EAM (force field) gives auricupride (AuCu₃) (uniaxial strain ∥ [001]: +3%, transverse dimensions constant) (remark: without LO-TO splitting) a highest phonon wavenumber at q = 0 (without LO–TO splitting) of 215 1/cm.
r²SCAN predicts that Ni in Fm-3m (+1.5% biaxial strain in the (001) plane, other dimensions held) has a net magnetic moment μ of 0.73 μB/atom. Measurements on unstrained Ni (Fm-3m) find a saturation moment per atom of 0.616 μB (near 0 K).
MACE-MPA-0 (machine-learned potential) predicts that CoPt2Cu in P2/m has a lowest ω_opt(Γ) (< 0 if imaginary) of 67.88 1/cm.
r²SCAN gives monoclinic Ir₃Ni₃Cd₈ in C2/m, No. 12 (remark: doubtful: it includes the strain energy of another functional's geometry) an E_f of 0.12 eV atom⁻¹.
GGA-PBEsol gives cubic ReRu in Pm3̄m, No. 221 an E_f of 0.59 eV atom⁻¹.
GGA-PBEsol gives tetragonal RuIrO₄ in P4̄2₁m, No. 113 (+1.5% (110) biaxial strain) a volume of 10.7 Å³ per atom.
PET-OMAD-S (machine-learned potential) predicts that hexagonal TaTiN₂ in P6̄, No. 174 has a lowest ω_opt(Γ) (< 0 if imaginary) of 167.2 1/cm.
GGA-PBE predicts that orthorhombic CsBiSeTe in Pmm2, No. 25 has a cell parameter a of 4.807 angstrom, a b of 4.879 angstrom, a unit-cell edge length c of 8.798 angstrom, a theoretical density of 4.414 g cm⁻³ and an average distance from each atom to its closest neighbor of 3.071 angstrom.